Simulation summary

When the reaction O-H* + Co(iPr-amd)2 → O-Co(iPr-amd)* + HiPr-amd (Co(iPr-amd)2 = bis(N,N'-diisopropylacetamidinato)cobalt) at a full inhibitor layer of (dimethylamino)trimethylsilane (bound by SiMe3(NMe2) + H* → SiC3H9* + C2H7N; 2.8 per nm²), less one molecule per cell, on a-SiO2 with a surface OH coverage of 4.1 per nm² (A = 1.45 nm², P = 10 Pa) is calculated with transition-state theory on r2SCAN+rVV10 (remark: not checked against measurements; one patch of a glass that a learned potential made; the slab has a lower form; with estimated vibrations), the log10 of the rate coefficient for desorption of the gaseous product in s⁻¹ at 250 °C is 7.7 and the log10 of the fraction of impinging molecules that react at 250 °C is -5.3.